Simulation summary

With HSE06+SOC, we obtain for ZnSe/MgS0.9375Se0.0625 on ZnSe(001) a barrier height for electrons going from ZnSe to MgS0.9375Se0.0625 of 0.544 eV, a barrier height for holes going from ZnSe to MgS0.9375Se0.0625 of 1.48 eV, a calculated band gap E_g of ZnSe of 2.32 eV and a calculated band gap E_g of MgS0.9375Se0.0625 of 4.35 eV.